Relaxed structures from a DFT study of interstitial Mg in BiSbTe3 (P2/m)

They can include metastable forms and reference structures, such as a clean host or a free molecule. Learned potentials proposed many of the starting structures, and made any amorphous part.

A periodic cell (Bi10MgSb10Te30, charge +2), relaxed in r2SCAN+rVV10:
51
Lattice="-7.5259 8.6777 0.0044 5.0161 4.3389 10.3884 2.5098 8.6777 -10.3928" pbc="T T T"
Sb 1.246 10.874 -8.35
Bi -2.495 13.067 -8.324
Te 0.085 8.67 -6.693
Te 0.116 13.021 -6.685
Te 3.71 10.85 -6.613
Te -3.797 15.213 -6.615
Te -1.162 6.502 -3.796
Te -1.173 10.814 -3.794
Te -1.206 15.171 -3.788
Te 2.464 8.679 -3.717
Te -5.098 13.007 -3.726
Te 2.42 13.033 -3.696
Sb 1.306 6.479 -2.059
Bi -2.482 12.955 -2.093
Bi -2.402 8.64 -2.033
Sb 1.293 10.823 -2.031
Sb -6.346 10.863 -2
Bi 4.993 13.069 -2.004
Sb 1.18 15.128 -1.987
Bi -2.491 17.283 -2.003
Te -0.011 0.028 0.005
Te 0.019 4.337 -0.005
Te -3.736 6.525 0.02
Te 0.046 8.642 -0.024
Te -3.758 10.83 -0.037
Te 3.783 10.846 -0.01
Te 0.022 13.023 -0.042
Te -3.726 15.151 -0.01
Te 3.768 15.211 -0.013
Te 0.015 17.346 0.022
Sb -1.224 10.82 1.738
Bi 2.482 4.288 2.003
Sb -1.14 6.489 1.995
Bi 2.573 8.617 1.972
Bi -5.089 8.719 2.013
Sb 6.276 10.867 2.02
Bi 2.533 13.087 1.978
Sb -1.141 15.233 1.979
Te -2.422 8.681 3.607
Te -2.406 12.989 3.6
Te 1.253 6.487 3.747
Te 5.142 8.652 3.675
Te 1.243 10.843 3.665
Te 1.244 15.198 3.769
Mg -1.233 10.845 5.199
Te 3.801 6.524 6.621
Te -3.724 10.849 6.701
Te -0.072 8.699 6.78
Te -0.051 13.02 6.765
Bi 2.572 8.726 8.363
Sb -1.245 10.875 8.646

A periodic cell (Bi10MgSb10Te30), relaxed in r2SCAN+rVV10 with forces of up to 0.16 eV/Å left:
51
Lattice="-7.5259 8.6777 0.0044 5.0161 4.3389 10.3884 2.5098 8.6777 -10.3928" pbc="T T T"
Te 2.481 8.64 -10.307
Sb 1.268 10.869 -8.283
Bi -2.502 13.024 -8.312
Te 0.097 8.655 -6.608
Te 3.734 10.844 -6.552
Te 0.076 13.004 -6.61
Te -3.742 15.249 -6.606
Te -4.856 13.566 -3.773
Te -1.142 6.476 -3.663
Te -1.237 10.831 -3.687
Te -1.126 15.199 -3.683
Te -1.228 19.52 -3.681
Te 2.393 8.751 -3.571
Te 2.379 12.985 -3.595
Bi -2.491 8.625 -1.994
Bi -2.491 13.05 -1.978
Bi -2.479 17.337 -1.964
Sb 1.277 6.566 -1.859
Sb 1.209 10.851 -1.878
Bi 4.977 12.97 -1.949
Sb 1.236 15.162 -1.881
Mg -6.267 10.839 -0.997
Te -3.685 10.863 0.046
Te -0.027 4.362 0.082
Te -3.802 6.495 0.057
Te -0.033 8.687 0.103
Te 3.753 10.817 0.078
Te -0.011 13.025 0.127
Te -3.745 15.17 0.072
Te 3.791 15.181 0.087
Te -0.02 17.309 0.093
Bi 2.499 4.355 2.102
Sb -1.276 6.573 2.115
Bi 2.496 8.649 2.059
Bi -5.001 8.714 2.085
Sb 6.267 10.837 2.141
Sb -1.176 10.86 2.13
Bi 2.522 13.018 2.072
Sb -1.218 15.191 2.078
Te 1.131 6.495 3.8
Te -2.428 8.68 3.798
Te 5.09 8.661 3.77
Te 1.296 10.792 3.806
Te -2.45 12.978 3.761
Te 1.232 15.178 3.82
Te 3.384 6.474 6.559
Te 0.051 12.574 6.595
Sb -1.229 15.237 6.666
Te -0.117 8.656 6.813
Bi 2.492 8.677 8.449
Sb -1.279 10.791 8.499

A periodic cell (Bi10MgSb10Te30, charge +1, atomic moments summing to 0.6 μB), relaxed in r2SCAN+rVV10:
51
Lattice="-7.5259 8.6777 0.0044 5.0161 4.3389 10.3884 2.5098 8.6777 -10.3928" pbc="T T T"
Te 2.506 8.661 -10.327
Sb 1.273 10.862 -8.291
Bi -2.503 13.021 -8.308
Te 0.099 8.657 -6.603
Te 0.078 12.991 -6.608
Te -3.771 15.213 -6.578
Te 3.728 10.852 -6.532
Te -4.843 13.568 -3.775
Te -1.143 6.482 -3.663
Te -1.226 10.831 -3.694
Te -1.134 15.196 -3.68
Te -1.221 19.512 -3.676
Te 2.401 8.735 -3.572
Te 2.389 12.991 -3.599
Bi -2.478 8.636 -1.979
Bi -2.443 13.035 -1.967
Bi -2.481 17.331 -1.958
Sb 1.217 10.851 -1.887
Bi 4.98 12.95 -1.927
Sb 1.25 15.164 -1.88
Sb 1.257 6.582 -1.841
Mg -6.256 10.843 -1.107
Te -0.006 4.341 0.068
Te -3.805 6.502 0.075
Te 3.772 6.496 0.083
Te -0.031 8.668 0.09
Te -3.715 10.844 0.062
Te 3.748 10.814 0.083
Te -0.011 13.02 0.136
Te 3.792 15.175 0.091
Te -0.017 17.315 0.089
Bi 2.481 4.357 2.103
Sb -1.295 6.559 2.128
Bi 2.474 8.638 2.066
Bi -5.005 8.732 2.13
Sb 6.255 10.837 2.13
Sb -1.167 10.869 2.146
Bi 2.539 13.021 2.082
Sb -1.221 15.183 2.069
Te 1.132 6.494 3.818
Te -2.429 8.667 3.813
Te 5.068 8.667 3.758
Te 1.279 10.815 3.833
Te -2.453 12.965 3.752
Te 1.233 15.172 3.826
Sb -1.23 15.277 6.454
Te 3.404 6.484 6.584
Te 0.033 12.627 6.614
Te -0.108 8.651 6.81
Bi 2.491 8.708 8.477
Sb -1.292 10.777 8.512

A periodic cell (Bi10MgSb10Te30, charge +2), relaxed in r2SCAN+rVV10:
51
Lattice="-7.5259 8.6777 0.0044 5.0161 4.3389 10.3884 2.5098 8.6777 -10.3928" pbc="T T T"
Sb 1.225 10.783 -8.436
Bi -2.441 13.018 -8.34
Te 0.071 8.658 -6.697
Te 3.718 10.832 -6.708
Te 0.141 12.956 -6.715
Te -3.817 15.2 -6.699
Mg -2.487 17.354 -5.21
Te -1.186 6.503 -3.789
Te -1.22 10.864 -3.771
Te -5.128 13.009 -3.708
Te 2.371 13.075 -3.694
Te -1.203 15.198 -3.689
Te 2.462 8.696 -3.634
Bi -2.457 8.66 -2.07
Sb -6.287 10.798 -2.052
Bi 4.949 13.015 -2.062
Sb 1.239 6.449 -1.976
Sb 1.197 10.904 -1.981
Bi -2.558 12.992 -2.041
Sb 1.293 15.249 -1.967
Bi -2.502 17.373 -1.79
Te 7.482 13 -0.055
Te 0.015 4.331 -0.004
Te -3.726 6.469 -0.032
Te 3.753 6.488 0.019
Te 0.002 8.675 -0.008
Te -3.748 10.866 -0.029
Te 3.732 10.883 0.02
Te -0.007 13.023 -0.007
Te 3.766 15.185 -0.007
Te 0.048 17.369 0.035
Bi -5.023 8.659 1.777
Bi 2.563 4.361 2.033
Sb -1.196 6.442 1.962
Sb -1.228 10.911 1.961
Sb 6.205 10.885 1.951
Sb -1.234 15.236 2.04
Bi 2.461 8.693 2.06
Bi 2.447 13.054 2.089
Te -2.456 8.66 3.615
Te 5.097 8.688 3.688
Te -2.387 13.022 3.697
Te 1.223 6.489 3.758
Te 1.193 10.852 3.778
Te 1.217 15.224 3.792
Te 3.801 6.469 6.584
Te -0.062 8.69 6.686
Te -3.701 10.831 6.695
Te -0.076 13.006 6.688
Bi 2.579 8.641 8.288
Sb -1.185 10.806 8.423

A periodic cell (Bi10MgSb10Te30, charge +2), relaxed in r2SCAN+rVV10:
51
Lattice="-7.5259 8.6777 0.0044 5.0161 4.3389 10.3884 2.5098 8.6777 -10.3928" pbc="T T T"
Bi -2.477 12.981 -8.616
Sb 1.356 10.759 -8.458
Te 0.09 12.985 -6.769
Te 0.178 8.615 -6.713
Te -3.771 15.151 -6.694
Te 3.758 10.813 -6.633
Mg -2.473 13.007 -5.17
Te -1.171 6.51 -3.77
Te 2.42 8.714 -3.696
Te -1.168 10.849 -3.704
Te 2.473 13.008 -3.709
Te -1.161 15.153 -3.702
Te -5.019 13.02 -3.622
Bi 5.12 12.959 -2.105
Bi -2.533 17.341 -2.052
Sb 1.227 6.562 -1.971
Bi -2.518 8.639 -2.032
Sb -6.256 10.759 -1.969
Sb 1.311 10.879 -1.966
Sb 1.35 15.119 -1.969
Bi -2.465 13.017 -1.759
Te 0.044 4.324 -0.008
Te -3.707 6.514 -0.036
Te 3.774 6.53 0.024
Te -7.469 8.658 -0.003
Te 0.031 8.673 -0.02
Te -3.734 10.81 0.029
Te 3.801 10.834 -0.006
Te 0.087 13.019 0.035
Te 3.838 15.128 -0.044
Te -0.008 17.325 -0.046
Sb 6.272 10.769 1.941
Sb -1.281 15.211 1.944
Sb -1.204 6.54 1.951
Bi -4.936 8.682 2.043
Sb -1.203 10.882 2.047
Bi 2.486 4.339 2.061
Bi 2.471 8.7 2.093
Bi 2.612 13.004 2.056
Te -2.36 8.666 3.699
Te 5.128 8.652 3.689
Te -2.397 13.017 3.69
Te 1.241 15.193 3.698
Te 1.216 6.495 3.781
Te 1.249 10.872 3.799
Te 3.873 6.485 6.603
Te -3.683 10.791 6.586
Te -0.027 8.645 6.688
Te -0.07 12.991 6.68
Bi 2.603 8.647 8.323
Sb -1.238 10.768 8.322

A periodic cell (Bi20MgSb20Te60, charge +2), relaxed in r2SCAN+rVV10:
101
Lattice="10.0357 4.3389 -10.3972 -2.5098 13.0166 10.3928 12.5419 4.3389 10.384" pbc="T T T"
Te 10.029 4.356 -10.355
Te 7.584 4.349 -6.673
Te 11.221 6.522 -6.603
Te 6.331 6.487 -3.764
Te 13.87 6.538 -3.78
Te 9.959 4.339 -3.723
Te 9.951 8.677 -3.674
Bi 5.013 4.314 -2.054
Sb 16.318 6.55 -2.054
Sb 8.76 6.495 -2.003
Bi 12.541 8.692 -2.026
Sb 8.712 10.782 -1.932
Te 3.75 2.155 0.004
Te 7.508 4.325 -0.01
Te 3.756 6.48 -0.008
Te 11.29 6.501 -0.019
Te 7.514 8.664 -0.008
Te 15.058 8.692 -0.002
Te 11.283 10.855 0.009
Te 7.516 13.006 0.038
Te 11.286 15.185 0.037
Sb 13.862 6.574 1.921
Bi 2.502 4.311 2.034
Bi 9.967 4.323 1.983
Sb 6.276 6.466 2.002
Bi 2.492 8.59 1.988
Bi 10.033 8.664 2.015
Bi 17.554 8.703 2.028
Sb 6.255 10.806 2.044
Sb 13.813 10.861 1.992
Sb 21.326 10.859 2.047
Bi 17.561 13.042 2.043
Sb 6.277 15.186 2.048
Bi 10.019 12.994 2.083
Sb 13.824 15.187 2.051
Bi 10.023 17.361 2.079
Te 5.081 4.338 3.701
Te 8.711 6.494 3.741
Te 16.243 6.529 3.729
Te 5.063 8.654 3.688
Te 12.623 8.678 3.663
Te 5.062 13.014 3.695
Te 12.615 13.016 3.712
Te 20.148 13.043 3.689
Te 12.615 17.366 3.716
Te 1.186 6.495 3.757
Te 8.702 10.817 3.771
Te 16.244 10.87 3.753
Te 8.712 15.187 3.793
Te 16.248 15.214 3.758
Te 3.827 6.522 6.646
Te 11.352 6.522 6.628
Te 3.842 10.839 6.641
Te 11.352 10.834 6.59
Te 3.815 15.158 6.625
Te 11.352 15.186 6.589
Te 18.873 15.166 6.643
Te 7.474 4.363 6.698
Te 7.457 8.679 6.686
Te 14.968 8.652 6.685
Te 7.446 13.005 6.665
Te 14.99 13.006 6.662
Te 15.001 17.36 6.687
Te -0.071 8.681 6.799
Sb 13.789 10.836 8.326
Bi 10.04 13.012 8.302
Bi 17.562 12.993 8.344
Sb 6.24 15.184 8.331
Sb 13.788 15.186 8.334
Bi 10.044 17.378 8.3
Bi 10.046 4.428 8.396
Sb 13.734 6.533 8.434
Sb 6.261 6.551 8.386
Bi 2.571 8.694 8.403
Bi 10.037 8.707 8.351
Sb 6.272 10.854 8.392
Bi 2.551 12.98 8.394
Bi 17.551 17.286 8.411
Sb -1.276 10.824 8.674
Te 12.544 13.001 10.344
Te 8.776 15.186 10.345
Te 12.549 17.367 10.342
Te 8.782 6.537 10.393
Te 5.03 8.692 10.397
Te 12.54 8.678 10.385
Te 8.788 10.863 10.381
Te 5.013 13.016 10.39
Te 16.289 15.167 10.378
Te 16.318 19.545 10.387
Sb 11.304 15.21 12.107
Sb 11.345 10.824 12.337
Bi 7.476 13.054 12.385
Sb 3.756 15.179 12.387
Bi 15.054 17.426 12.353
Te 10.091 13.016 13.996
Te 13.75 15.189 14.042
Te 10.1 17.352 13.981
Te 6.186 15.195 14.139
Mg 11.286 15.186 15.584
Te 8.817 15.184 17.118
Te 12.479 17.357 17.166

A periodic cell (Bi20MgSb20Te60), relaxed in r2SCAN+rVV10:
101
Lattice="10.0357 4.3389 -10.3972 -2.5098 13.0166 10.3928 12.5419 4.3389 10.384" pbc="T T T"
Te 7.595 4.381 -6.717
Te 11.27 6.588 -6.717
Te 10.167 4.793 -3.875
Te 6.338 6.524 -3.779
Te 13.914 6.523 -3.76
Te 9.963 8.754 -3.692
Bi 4.999 4.377 -2.045
Sb 16.312 6.504 -1.996
Sb 8.788 6.59 -2.006
Bi 12.562 8.692 -2.039
Sb 8.769 10.883 -1.991
Te 11.268 6.489 -0.06
Te 0.008 0.017 0
Te 3.777 2.184 -0.014
Te 7.509 4.392 -0.009
Te 3.793 6.566 -0.011
Te 7.503 8.711 -0.002
Te 15.037 8.662 0.002
Te 11.297 10.849 -0.02
Te 18.812 10.847 -0.003
Te 7.516 13.032 0.022
Te 15.038 12.984 0.029
Te 11.294 15.18 0.002
Sb 13.792 6.51 1.941
Bi 2.521 4.376 1.971
Bi 10.034 4.354 2.043
Bi 2.504 8.689 2.021
Bi 10.04 8.668 1.966
Bi 17.542 8.683 2.02
Sb 13.814 10.831 1.991
Sb 6.294 10.852 1.961
Sb 21.348 10.873 1.967
Bi 10.026 13.014 2.01
Bi 17.551 13.005 2.032
Sb 6.288 15.197 2.002
Bi 10.037 17.368 2.003
Sb 6.275 6.562 2.069
Sb 13.792 15.138 2.074
Te 5.083 4.352 3.693
Te 1.206 6.521 3.743
Te 16.155 6.512 3.686
Te 5.084 8.706 3.707
Te 12.598 8.659 3.663
Te 8.747 10.792 3.677
Te 5.087 13.034 3.675
Te 12.597 12.997 3.708
Te 20.148 13.034 3.678
Te 8.738 15.203 3.739
Te 12.606 17.366 3.701
Te 8.734 6.523 3.755
Te 16.232 10.844 3.758
Te 16.251 15.184 3.776
Te 3.332 15.199 6.421
Te 3.839 6.512 6.634
Te 11.362 6.503 6.633
Te 11.398 10.821 6.644
Te 3.85 10.854 6.646
Te 7.676 12.553 6.561
Sb 6.264 15.185 6.551
Te 11.351 15.171 6.623
Te 18.892 15.213 6.617
Te 7.466 4.333 6.7
Te 7.455 8.603 6.72
Te -0.057 8.691 6.706
Te 14.959 8.707 6.698
Te 14.987 13.026 6.679
Te 14.991 17.359 6.691
Bi 17.583 13.031 8.327
Bi 10.067 17.389 8.336
Bi 10.053 4.343 8.358
Sb 6.258 6.484 8.405
Sb 13.784 6.52 8.4
Bi 2.536 8.689 8.36
Bi 10.059 8.667 8.361
Sb -1.273 10.85 8.409
Sb 6.285 10.773 8.418
Sb 13.805 10.867 8.393
Bi 2.49 13.017 8.362
Bi 10.077 12.98 8.359
Sb 13.783 15.187 8.386
Bi 17.57 17.363 8.352
Mg 6.275 15.187 9.308
Te 12.55 8.699 10.372
Te 8.789 10.835 10.403
Te 5.003 12.964 10.394
Te 12.56 13.034 10.404
Te 8.835 15.181 10.396
Te 16.306 15.201 10.376
Te 12.549 17.347 10.379
Te 16.319 19.536 10.399
Sb 11.318 10.857 12.384
Bi 7.529 12.997 12.444
Sb 3.767 15.194 12.416
Bi 15.043 17.361 12.392
Sb 11.356 15.193 12.462
Te 10.11 13.017 14.098
Te 6.21 15.193 14.148
Te 10.097 17.366 14.086
Te 13.759 15.202 14.167
Te 8.848 15.189 17.026
Te 12.447 17.331 17.106

A periodic cell (Bi10MgSb10Te30), relaxed in r2SCAN+rVV10 with forces of up to 0.16 eV/Å left:
51
Lattice="-7.5259 8.6777 0.0044 5.0161 4.3389 10.3884 2.5098 8.6777 -10.3928" pbc="T T T"
Te 2.461 8.666 -10.31
Sb 1.269 10.849 -8.347
Bi -2.559 13.009 -8.247
Te 0.123 8.722 -6.68
Te 3.7 10.837 -6.55
Te 0.083 12.998 -6.642
Te -3.843 15.172 -6.532
Te -0.904 6.9 -3.865
Te -1.225 10.863 -3.683
Te -1.276 15.114 -3.681
Te -1.266 19.495 -3.67
Te 2.488 8.718 -3.622
Te -5.119 12.976 -3.625
Te 2.39 13.043 -3.62
Bi -2.473 8.641 -1.968
Bi -2.537 12.966 -1.952
Bi 5.003 12.997 -1.978
Sb 1.271 6.518 -1.923
Sb -6.261 10.781 -1.948
Sb 1.239 10.816 -1.93
Sb 1.145 15.121 -1.898
Bi -2.512 17.32 -1.94
Mg -2.533 4.301 -1.018
Te 0.055 4.323 -0.04
Te 0.022 8.629 0.026
Te -3.82 6.503 0.053
Te -3.79 10.788 0.061
Te 3.749 10.828 0.066
Te -0.03 12.953 0.094
Te -3.738 15.148 0.108
Te 3.703 15.141 0.078
Te -0.012 17.335 0.106
Sb -1.268 6.489 2.04
Sb -1.285 10.791 1.989
Sb 6.279 10.844 2.03
Sb -1.241 15.155 2.035
Bi 2.508 4.305 2.107
Bi -5.085 8.685 2.13
Bi 2.501 8.657 2.061
Bi 2.454 12.991 2.15
Te -2.482 8.605 3.705
Te 5.11 8.63 3.722
Te -2.388 12.899 3.703
Te 1.169 6.462 3.784
Te 1.157 10.792 3.796
Te 1.204 15.156 3.858
Te 4.021 6.099 6.496
Bi 2.509 8.681 6.575
Te -0.524 8.644 6.738
Te -0.041 12.934 6.768
Sb -1.33 10.838 8.506

A periodic cell (Bi10MgSb10Te30, charge +2), relaxed in HSE06:
51
Lattice="-7.5259 8.6777 0.0044 5.0161 4.3389 10.3884 2.5098 8.6777 -10.3928" pbc="T T T"
Sb 1.243 10.879 -8.352
Bi -2.495 13.072 -8.335
Te 0.088 8.674 -6.717
Te 3.701 10.854 -6.65
Te 0.123 13.017 -6.711
Te -3.805 15.214 -6.65
Te -1.153 6.499 -3.763
Te -1.173 10.815 -3.758
Te -1.202 15.158 -3.753
Te 2.458 8.676 -3.693
Te -5.103 13.012 -3.694
Te 2.419 13.027 -3.671
Sb 1.306 6.475 -2.056
Bi -2.482 12.955 -2.075
Bi -2.399 8.632 -2.028
Sb 1.294 10.818 -2.034
Sb -6.348 10.861 -2.004
Bi 4.993 13.066 -1.994
Sb 1.184 15.126 -1.998
Bi -2.492 17.278 -1.996
Te 0.002 0.021 -0.001
Te 0.017 4.337 -0.007
Te -3.746 6.523 0.012
Te 0.034 8.651 -0.016
Te -3.746 10.829 -0.028
Te 3.781 10.844 -0.012
Te 0.024 13.027 -0.04
Te -3.731 15.16 -0.009
Te 3.768 15.208 -0.009
Te 0.015 17.34 0.02
Sb -1.224 10.822 1.728
Bi 2.484 4.287 1.992
Sb -1.138 6.493 1.995
Bi 2.573 8.623 1.964
Bi -5.089 8.721 2.01
Sb 6.272 10.872 2.018
Bi 2.533 13.09 1.972
Sb -1.145 15.239 1.987
Te -2.414 8.69 3.572
Te 1.23 10.844 3.627
Te -2.404 12.982 3.565
Te 1.248 6.484 3.705
Te 5.143 8.661 3.65
Te 1.242 15.208 3.734
Mg -1.232 10.845 5.195
Te 3.805 6.528 6.663
Te -3.707 10.845 6.741
Te -0.067 8.707 6.809
Te -0.058 13.006 6.804
Bi 2.57 8.726 8.373
Sb -1.245 10.867 8.654

A periodic cell (Bi10MgSb10Te30), relaxed in HSE06:
51
Lattice="-7.5259 8.6777 0.0044 5.0161 4.3389 10.3884 2.5098 8.6777 -10.3928" pbc="T T T"
Te 2.478 8.633 -10.311
Sb 1.266 10.877 -8.295
Bi -2.499 13.02 -8.315
Te 0.099 8.657 -6.637
Te 3.722 10.851 -6.591
Te 0.084 13.004 -6.636
Te -3.762 15.242 -6.636
Te -4.854 13.562 -3.764
Te -1.229 10.83 -3.655
Te -1.125 15.2 -3.65
Te -1.145 6.478 -3.626
Te 2.381 12.982 -3.566
Te -1.22 19.516 -3.645
Te 2.393 8.747 -3.544
Bi -2.493 8.621 -1.984
Bi -2.495 13.052 -1.968
Sb 1.291 6.563 -1.876
Sb 1.21 10.846 -1.884
Bi 4.984 12.975 -1.945
Sb 1.233 15.159 -1.883
Bi -2.474 17.337 -1.947
Mg -6.265 10.847 -0.995
Te -0.032 4.373 0.088
Te -3.803 6.491 0.061
Te -0.035 8.689 0.114
Te 3.751 10.82 0.078
Te -3.679 10.863 0.055
Te -0.012 13.023 0.139
Te -3.744 15.17 0.076
Te 3.789 15.181 0.09
Te -0.022 17.3 0.1
Bi 2.51 4.354 2.097
Sb -1.272 6.589 2.122
Bi -5.014 8.708 2.076
Bi 2.498 8.666 2.051
Sb 6.258 10.837 2.149
Sb -1.174 10.873 2.133
Bi 2.516 13.026 2.064
Sb -1.216 15.196 2.072
Te 1.136 6.498 3.768
Te -2.435 8.684 3.775
Te 5.103 8.655 3.762
Te 1.28 10.809 3.778
Te -2.44 12.984 3.752
Te 1.216 15.174 3.797
Te 3.385 6.475 6.562
Te 0.055 12.556 6.597
Sb -1.234 15.215 6.634
Te -0.121 8.649 6.838
Bi 2.494 8.669 8.461
Sb -1.265 10.787 8.496

A periodic cell (Bi10MgSb10Te30, charge +1, net moment 1 μB), relaxed in HSE06:
51
Lattice="-7.5259 8.6777 0.0044 5.0161 4.3389 10.3884 2.5098 8.6777 -10.3928" pbc="T T T"
Sb 1.249 10.877 -8.364
Bi -2.498 13.073 -8.339
Te 0.083 8.669 -6.737
Te 3.696 10.849 -6.663
Te 0.11 13.012 -6.731
Te -3.813 15.206 -6.661
Te -1.149 6.503 -3.748
Te 2.463 8.682 -3.673
Te -1.165 10.822 -3.747
Te -5.089 13.017 -3.674
Te 2.422 13.043 -3.652
Te -1.202 15.158 -3.734
Bi -2.48 12.955 -2.072
Sb 1.301 6.475 -2.045
Bi -2.408 8.641 -2.026
Sb -6.336 10.847 -1.997
Sb 1.286 10.818 -2.021
Bi 4.996 13.067 -1.992
Sb 1.185 15.127 -1.983
Bi -2.49 17.28 -1.99
Te -0.002 0.019 0.004
Te 0.018 4.337 -0.007
Te -3.742 6.53 0.008
Te 0.039 8.652 -0.022
Te -3.748 10.823 -0.025
Te 3.782 10.844 -0.012
Te 0.021 13.017 -0.04
Te -3.726 15.155 -0.007
Te 3.765 15.213 -0.012
Te 0.017 17.35 0.02
Sb -1.218 10.832 1.73
Bi 2.481 4.284 1.989
Sb -1.151 6.505 1.989
Bi 2.57 8.62 1.963
Bi -5.081 8.713 2.009
Sb 6.279 10.872 2.003
Bi 2.53 13.088 1.967
Sb -1.145 15.239 1.971
Te 5.14 8.645 3.631
Te -2.429 8.671 3.584
Te 1.232 10.849 3.63
Te -2.4 12.964 3.559
Te 1.244 6.486 3.694
Te 1.242 15.21 3.717
Mg -1.234 10.846 5.194
Te 3.81 6.526 6.675
Te -3.709 10.84 6.74
Te -0.072 8.725 6.816
Te -0.042 13.024 6.789
Bi 2.573 8.729 8.378
Sb -1.253 10.858 8.65

A periodic cell (Bi10MgSb10Te30, charge +1, net moment 1 μB), relaxed in HSE06:
51
Lattice="-7.5259 8.6777 0.0044 5.0161 4.3389 10.3884 2.5098 8.6777 -10.3928" pbc="T T T"
Te 2.505 8.655 -10.332
Sb 1.273 10.869 -8.299
Bi -2.498 13.021 -8.311
Te 0.102 8.657 -6.633
Te 3.721 10.855 -6.568
Te 0.088 12.993 -6.632
Te -3.786 15.207 -6.607
Te -4.85 13.555 -3.754
Te -1.217 10.833 -3.654
Te -1.154 6.488 -3.62
Te 2.395 12.992 -3.571
Te -1.141 15.193 -3.646
Te -1.216 19.504 -3.638
Te 2.395 8.721 -3.546
Bi -2.478 8.642 -1.962
Bi -2.448 13.034 -1.951
Sb 1.226 10.844 -1.893
Bi 4.988 12.95 -1.916
Sb 1.252 15.164 -1.887
Bi -2.483 17.327 -1.942
Sb 1.259 6.577 -1.845
Mg -6.259 10.842 -1.121
Te -0.01 4.341 0.072
Te -3.803 6.496 0.076
Te 3.767 6.496 0.087
Te -0.025 8.668 0.094
Te -3.72 10.845 0.061
Te 3.751 10.82 0.081
Te -0.013 13.017 0.139
Te 3.789 15.176 0.093
Te -0.017 17.31 0.092
Bi 2.488 4.353 2.094
Sb -1.288 6.572 2.139
Bi -5.019 8.727 2.119
Bi 2.478 8.651 2.064
Sb 6.256 10.837 2.139
Bi 2.539 13.028 2.075
Sb -1.218 15.184 2.058
Sb -1.166 10.883 2.153
Te 5.08 8.67 3.735
Te -2.44 12.98 3.745
Te 1.146 6.493 3.79
Te -2.434 8.668 3.788
Te 1.263 10.829 3.81
Te 1.224 15.168 3.79
Sb -1.238 15.258 6.39
Te 3.411 6.489 6.603
Te 0.033 12.623 6.629
Te -0.11 8.651 6.833
Bi 2.487 8.708 8.494
Sb -1.289 10.772 8.516

A periodic cell (Bi10MgSb10Te30, charge +2), relaxed in DD-RSH-CAM:
51
Lattice="-7.5259 8.6777 0.0044 5.0161 4.3389 10.3884 2.5098 8.6777 -10.3928" pbc="T T T"
Sb 1.247 10.876 -8.346
Bi -2.494 13.072 -8.32
Te 0.085 8.67 -6.696
Te 0.117 13.017 -6.691
Te 3.71 10.852 -6.626
Te -3.792 15.212 -6.626
Te -1.163 6.5 -3.788
Te -1.182 10.814 -3.784
Te -1.215 15.156 -3.775
Te 2.46 8.68 -3.713
Te -5.098 13.013 -3.713
Te 2.42 13.036 -3.688
Sb 1.302 6.48 -2.062
Bi -2.485 12.957 -2.093
Bi -2.401 8.633 -2.038
Sb 1.291 10.82 -2.041
Sb -6.348 10.863 -2.01
Bi 4.992 13.068 -2.005
Sb 1.182 15.133 -2.002
Bi -2.493 17.277 -2.007
Te -0.002 0.024 0
Te 0.014 4.338 -0.008
Te -3.743 6.516 0.01
Te 0.038 8.65 -0.017
Te -3.748 10.835 -0.03
Te 3.781 10.843 -0.011
Te 0.021 13.023 -0.041
Te -3.731 15.153 -0.009
Te 3.766 15.218 -0.007
Te 0.019 17.343 0.021
Sb -1.22 10.817 1.743
Bi 2.48 4.291 2.005
Sb -1.139 6.491 2.002
Bi 2.573 8.62 1.974
Bi -5.085 8.718 2.02
Sb 6.276 10.868 2.025
Bi 2.534 13.088 1.984
Sb -1.143 15.236 1.99
Te -2.426 8.682 3.59
Te -2.411 12.98 3.576
Te 1.262 6.486 3.729
Te 5.139 8.654 3.669
Te 1.247 10.84 3.652
Te 1.255 15.21 3.757
Mg -1.23 10.844 5.196
Te 3.79 6.532 6.643
Te -3.724 10.846 6.713
Te -0.054 8.708 6.798
Te -0.046 13.014 6.785
Bi 2.572 8.725 8.359
Sb -1.249 10.869 8.64

A periodic cell (Bi10MgSb10Te30), relaxed in DD-RSH-CAM:
51
Lattice="-7.5259 8.6777 0.0044 5.0161 4.3389 10.3884 2.5098 8.6777 -10.3928" pbc="T T T"
Te 2.477 8.634 -10.308
Sb 1.271 10.871 -8.284
Bi -2.503 13.018 -8.301
Te 0.093 8.652 -6.622
Te 3.737 10.852 -6.57
Te 0.079 13.001 -6.623
Te -3.748 15.234 -6.617
Te -4.851 13.571 -3.795
Te -1.149 6.477 -3.651
Te -1.236 10.831 -3.687
Te -1.133 15.2 -3.68
Te -1.226 19.517 -3.672
Te 2.394 8.748 -3.556
Te 2.385 12.988 -3.579
Bi -2.5 8.624 -1.996
Bi -2.491 13.053 -1.978
Bi -2.48 17.329 -1.964
Sb 1.286 6.563 -1.871
Sb 1.208 10.849 -1.887
Bi 4.979 12.974 -1.947
Sb 1.23 15.16 -1.889
Mg -6.262 10.849 -0.999
Te -0.034 4.38 0.09
Te -3.806 6.5 0.07
Te -0.036 8.693 0.11
Te 3.749 10.809 0.083
Te -3.669 10.863 0.055
Te -0.006 13.022 0.134
Te -3.745 15.168 0.077
Te 3.786 15.183 0.094
Te -0.023 17.301 0.097
Bi 2.51 4.351 2.106
Sb -1.273 6.585 2.131
Bi -5.013 8.714 2.09
Bi 2.5 8.66 2.071
Sb -1.172 10.87 2.144
Bi 2.518 13.026 2.079
Sb -1.218 15.189 2.078
Sb 6.262 10.829 2.155
Te 1.147 6.493 3.783
Te 5.105 8.639 3.793
Te -2.443 8.686 3.79
Te 1.293 10.818 3.802
Te -2.439 12.986 3.775
Te 1.213 15.174 3.828
Te 3.382 6.474 6.527
Te 0.051 12.554 6.564
Sb -1.224 15.226 6.618
Te -0.119 8.659 6.819
Bi 2.487 8.673 8.452
Sb -1.271 10.791 8.497
